{"formula": "Pca2₁ HfO2 with Zr on 50% of cation sites, the dopants filling neighbouring cation planes one after another along b", "case": "Hf16Zr16O64 cell at zero stress, coherent polarization reversal in which polar layers become spacers and vice versa", "xc": "r2SCAN", "remark": "the same calculation in r2SCAN+rVV10 missed its lab check; another path to the same state is lower; real films switch at far lower fields", "intrinsic switching field from the maximum slope of the energy path, forward [MV/cm]": 14.1, "backward intrinsic coercive field (maximum-slope estimate from the switching path) [MV/cm]": 13.9}
{"formula": "polar orthorhombic Hf0.5Zr0.5O2 (space group 29) with cation-site Mn at 3.12% and compensating O vacancies on 1.56% of the O sublattice", "case": "zero stress, one Zr16Hf15MnO63 SQS supercell, coherent switching, oxygen moving across the cation planes, Pbcm pathway", "xc": "r2SCAN", "remark": "the same calculation in r2SCAN+rVV10 missed its lab check; real films switch at far lower fields", "intrinsic switching field from the maximum slope of the energy path, forward [MV/cm]": 16.4, "backward intrinsic coercive field (maximum-slope estimate from the switching path) [MV/cm]": 16.4}
{"formula": "Pca2_1 ZrO2:Y with 6.25% Y on the cation sublattice and 1.56% compensating plus 3.12% uncompensated V_O on the O sublattice", "case": "zero stress, one Zr30Y2O61 SQS supercell, coherent switching, oxygen moving across the cation planes, Pbcm pathway", "xc": "PBEsol", "remark": "the same calculation in r2SCAN+rVV10 missed its lab check; real films switch at far lower fields", "intrinsic switching field from the maximum slope of the energy path, forward [MV/cm]": 13.5, "backward intrinsic coercive field (maximum-slope estimate from the switching path) [MV/cm]": 12.2}
{"formula": "polar orthorhombic HfO2 (No. 29) with Y on 6.25% of cation sites, filling adjacent cation planes perpendicular to the b axis one after another, and compensating vacancies on 1.56% of O sites", "case": "zero stress, Hf30Y2O63 supercell, homogeneous polarization switching via the tetragonal phase", "xc": "LDA", "remark": "the same calculation in r2SCAN+rVV10 missed its lab check; real films switch at far lower fields", "intrinsic switching field from the maximum slope of the energy path, forward [MV/cm]": 14.6, "backward intrinsic coercive field (maximum-slope estimate from the switching path) [MV/cm]": 11.8}
{"formula": "Lu/Ta co-substituted Pca2₁ ZrO2 (Lu on 6.25% of cation sites, Ta on 6.25% of cation sites)", "case": "zero stress, one Zr28Lu2Ta2O64 SQS supercell, coherent switching, oxygen moving across the cation planes, Pbcm pathway", "xc": "r2SCAN+rVV10", "remark": "this method missed its lab check; real films switch at far lower fields", "intrinsic switching field from the maximum slope of the energy path, forward [MV/cm]": 14.1, "backward intrinsic coercive field (maximum-slope estimate from the switching path) [MV/cm]": 14.1}
{"formula": "polar orthorhombic (Pca21) Hf0.5Zr0.5O2 with Ge on 6.25% of the cation sites", "case": "(111) epitaxial film, biaxial strain of 0%, alloy modelled by one Hf15Zr15Ge2O64 SQS, spatially uniform switching by oxygen transit through the metal planes, via Pbcm", "xc": "r2SCAN+rVV10", "remark": "this method missed its lab check; real films switch at far lower fields", "intrinsic switching field from the maximum slope of the energy path, forward [MV/cm]": 17.9, "backward intrinsic coercive field (maximum-slope estimate from the switching path) [MV/cm]": 19.2}
{"formula": "polar orthorhombic Hf0.5Zr0.5O2 (space group 29) with cation-site Al at 6.25% and compensating O vacancies on 1.56% of the O sublattice", "case": "(111) thin film, in-plane biaxial strain +2%, one Hf15Zr15Al2O63 quasirandom supercell, homogeneous ferroelectric switching with the path passing through the tetragonal polymorph", "xc": "r2SCAN+rVV10", "remark": "this method missed its lab check; the tetragonal structure is distorted; real films switch at far lower fields", "intrinsic switching field from the maximum slope of the energy path, forward [MV/cm]": 8.5, "backward intrinsic coercive field (maximum-slope estimate from the switching path) [MV/cm]": 6.2}
{"formula": "polar orthorhombic Hf0.5Zr0.5O2 (space group 29) with cation-site Sc at 6.25% and compensating O vacancies on 1.56% of the O sublattice", "case": "ε = -2% (biaxial), (001) film, Hf15Zr15Sc2O63 SQS supercell, uniform P reversal, spacer and polar layers trading places", "xc": "PBEsol", "remark": "the same calculation in r2SCAN+rVV10 missed its lab check; real films switch at far lower fields", "intrinsic switching field from the maximum slope of the energy path, forward [MV/cm]": 11.4, "backward intrinsic coercive field (maximum-slope estimate from the switching path) [MV/cm]": 10.2}
{"formula": "wurtzite GaN with Hf on 6.25% of the cation sites and compensating vacancies on 2.08% of the cation sites", "case": "stress-free, one quasi-random Ga44Hf3N48 cell, uniform polarization reversal through the layered hexagonal structure", "xc": "PBEsol", "remark": "the same calculation in r2SCAN+rVV10 missed its lab check; real films switch at far lower fields", "intrinsic switching field from the maximum slope of the energy path, forward [MV/cm]": 30.6, "backward intrinsic coercive field (maximum-slope estimate from the switching path) [MV/cm]": 30.6}
{"formula": "wurtzite GaN with Sc on 41.7% of the cation sites", "case": "(0001) film at -2% biaxial strain, one quasi-random Ga28Sc20N48 cell, uniform polarization reversal through the layered hexagonal structure", "xc": "LDA", "remark": "the same calculation in r2SCAN+rVV10 missed its lab check; real films switch at far lower fields", "intrinsic switching field from the maximum slope of the energy path, forward [MV/cm]": 28.1, "backward intrinsic coercive field (maximum-slope estimate from the switching path) [MV/cm]": 27.9}
{"formula": "Al,F-codoped polar orthorhombic ZrO2 (Pca2₁) with Al on 3.12% of cation sites and F on 1.56% of anion sites", "case": "mechanically free, single SQS configuration Zr31AlO63F, uniform polarization flip, spacer layers turn polar and polar layers turn into spacers", "xc": "r2SCAN+rVV10", "remark": "this method missed its lab check; another path to the same state is lower; real films switch at far lower fields", "intrinsic switching field from the maximum slope of the energy path, forward [MV/cm]": 15.2, "backward intrinsic coercive field (maximum-slope estimate from the switching path) [MV/cm]": 12.8}
{"formula": "Mg-doped wurtzite ZnO with Mg on 33.3% of cation sites", "case": "(0001)-oriented film at +1% epitaxial strain, biaxial, one Zn32Mg16O48 special quasirandom structure, uniform switching through the hexagonal layered (h-BN-type) phase", "xc": "r2SCAN", "remark": "the same calculation in r2SCAN+rVV10 missed its lab check; real films switch at far lower fields", "intrinsic switching field from the maximum slope of the energy path, forward [MV/cm]": 19.3, "backward intrinsic coercive field (maximum-slope estimate from the switching path) [MV/cm]": 19.2}
{"formula": "vacancy-compensated Be-doped wurtzite Al0.67Sc0.33N (Be on 12.5% of cation sites, vacancies on 4.17% of N sites)", "case": "stress-free, single Al26Sc16Be6N46 special quasirandom structure, collective polarization reversal through the hexagonal-BN-like intermediate", "xc": "LDA", "remark": "the same calculation in r2SCAN+rVV10 missed its lab check; real films switch at far lower fields", "intrinsic switching field from the maximum slope of the energy path, forward [MV/cm]": 9.3, "backward intrinsic coercive field (maximum-slope estimate from the switching path) [MV/cm]": 8.8}
{"formula": "polar orthorhombic ZrO2 (space group 29) with cation-site Ca at 3.12% and compensating O vacancies on 1.56% of the O sublattice", "case": "ε = -1% (biaxial), (111) film, Zr31CaO63 SQS supercell, uniform P reversal, spacer and polar layers trading places", "xc": "r2SCAN+rVV10", "remark": "this method missed its lab check; real films switch at far lower fields", "intrinsic switching field from the maximum slope of the energy path, forward [MV/cm]": 7.9, "backward intrinsic coercive field (maximum-slope estimate from the switching path) [MV/cm]": 6.4}
{"formula": "polar orthorhombic (Pca21) Hf0.5Zr0.5O2 with Gd on 6.25% of the cation sites, Ce on 3.12% of the cation sites and compensating vacancies on 1.56% of the O sites", "case": "stress-free, one quasi-random Zr15Hf14Gd2CeO63 cell, uniform polarization reversal with oxygen crossing the cation planes, through Pbcm", "xc": "r2SCAN", "remark": "the same calculation in r2SCAN+rVV10 missed its lab check; real films switch at far lower fields", "intrinsic switching field from the maximum slope of the energy path, forward [MV/cm]": 16.7, "backward intrinsic coercive field (maximum-slope estimate from the switching path) [MV/cm]": 22.2}
{"formula": "orthorhombic (oIII, Pca2_1) Hf0.5Zr0.5O2 with 3.12% of its oxygen sites left vacant without charge compensation", "case": "mechanically free, single SQS configuration Hf16Zr16O62, uniform polarization flip, spacer layers turn polar and polar layers turn into spacers", "xc": "LDA", "remark": "the same calculation in r2SCAN+rVV10 missed its lab check; real films switch at far lower fields", "intrinsic switching field from the maximum slope of the energy path, forward [MV/cm]": 15.4, "backward intrinsic coercive field (maximum-slope estimate from the switching path) [MV/cm]": 11.4}